Computed values

Calculations on the Zr_Al–Si_Al complex in aluminum nitride (AlN) (in its lowest form at each charge) with HSE06 (remark: not checked against measurements) yield a lowest principal value of the force dipole tensor at defect charge q = 0 (positive when it dilates the crystal) of 4.2 eV, an intermediate eigenvalue of the elastic dipole tensor in charge state 0 (positive for lattice expansion) of 10.2 eV and a largest principal value of the elastic dipole tensor in charge state 0 (positive for lattice expansion) of 14.1 eV.

With HSE06, we obtain for the La_Zr–C_O complex in monoclinic ZrO2 (in its lowest form at each charge) (remark: the supercell may bias an open shell's anisotropy; not checked against measurements) a lowest principal value of the force dipole tensor at defect charge q = 0 (positive when it dilates the crystal) of 17.7 eV, an intermediate eigenvalue of the elastic dipole tensor in charge state 0 (positive for lattice expansion) of 24.8 eV and a largest principal value of the elastic dipole tensor in charge state 0 (positive for lattice expansion) of 31.8 eV.

With HSE06, we obtain for the Si_In–P_In complex in indium phosphide (InP) (in its lowest form at each charge) (remark: the pair may not be bound) a lowest eigenvalue of the elastic dipole tensor in charge state +3, with the Fermi level at the VBM (positive for lattice expansion) of -11.7 eV, an intermediate principal value of the elastic dipole tensor (positive = expansive) for charge state +3, Fermi level at the VBM of -10.9 eV and a P_max(q = +3, EF = E_VBM), largest eigenvalue of the elastic dipole tensor (positive = expansion) of -9.9 eV.

With HSE06, we obtain for interstitial Ru in C (Fd-3m) (in the lowest form on its migration path) (remark: a rival form or path lies close; the same calculation in r2SCAN missed its lab check) a lowest principal value of the force dipole tensor at defect charge q = 0 (positive when it dilates the crystal) of 45.3 eV, an intermediate eigenvalue of the elastic dipole tensor in charge state 0 (positive for lattice expansion) of 49.9 eV and a largest principal value of the elastic dipole tensor in charge state 0 (positive for lattice expansion) of 96.2 eV.